Computed values

crystal & case & functional & remark & result \\
\hline
NH$_{2}$* dissociation to NH* + H* at the (100) surface of iridium & - & harmonic transition-state theory on r2SCAN+rVV10//rev-vdW-DF2 & the same calculation in rev-vdW-DF2 missed its lab check on barriers & log10 k$_{fwd}$ (s⁻¹) at 200 °C 1.7; log10 k$_{fwd}$ (s⁻¹) at 300 °C 3.7; log10 k$_{fwd}$ (s⁻¹) at 400 °C 5.2; log10 of the reverse rate constant in s⁻¹ at 300 °C, per site at unit coverages 2.9 \\
the reaction (CH3)2NNH2* + O* → CH3N(CH2)NH2* + OH* on Ru(0001) precovered with 9.8 O per nm² & 1.02 nm² cell & harmonic transition-state theory on optB88-vdW//rev-vdW-DF2 & the same calculation in rev-vdW-DF2 missed its lab check on clean surfaces' barriers; may be too fast, as any rise to the separated fragments isn't counted & common logarithm of the rate constant of the forward reaction in s⁻¹ per site, at 200 °C and unit coverages 1.9; common logarithm of the rate constant of the forward reaction in s⁻¹ per site, at 300 °C and unit coverages 4.0; common logarithm of the rate constant of the forward reaction in s⁻¹ per site, at 400 °C and unit coverages 5.5 \\
reaction Rh(EtCp)(CO)2* + O* → Rh(CO)2* + cyclo[C(CH2CH3)(O)CHCHCHCH]* on Rh(111) precovered with 7.6 O per nm² & slab cell with a surface area of 1.57 nm² & harmonic transition-state theory on r2SCAN+rVV10//rev-vdW-DF2 & the same calculation in rev-vdW-DF2 missed its lab check on clean surfaces' barriers; the layer rearranges into a higher form than its reference, and a lower one may exist; the layer has a lower arrangement that the search missed; the barrier may be too high, as the path starts above the reactants' lowest state; the search may have missed a lower arrangement of the layer; the path may rise further; the barrier may be too low, as DFT didn't follow the whole path; a lower path may have been missed; only an estimate, as no saddle converged; the slab's lower magnetic state isn't used; may be too fast, as any rise to the separated fragments isn't counted & common logarithm of the rate constant of the forward reaction in s⁻¹ per site, at 200 °C and unit coverages -20.4; common logarithm of the rate constant of the forward reaction in s⁻¹ per site, at 300 °C and unit coverages -14.8; common logarithm of the rate constant of the forward reaction in s⁻¹ per site, at 400 °C and unit coverages -10.8 \\
bond-breaking step MoOCl$_{4}$* → MoCl$_{4}$* + O* on silicon-precovered molybdenum (321), 5.4 Si nm⁻² & slab cell with a surface area of 1.11 nm² & harmonic transition-state theory on RPBE//rev-vdW-DF2 & it may split as it lands; the barrier may be too high, as the path starts above the reactants' lowest state; may be too fast, as any rise to the separated fragments isn't counted; further bonds break past the saddle & log10 k$_{fwd}$ (s⁻¹) at 200 °C 7.0; log10 k$_{fwd}$ (s⁻¹) at 300 °C 8.1; log10 k$_{fwd}$ (s⁻¹) at 400 °C 8.8 \\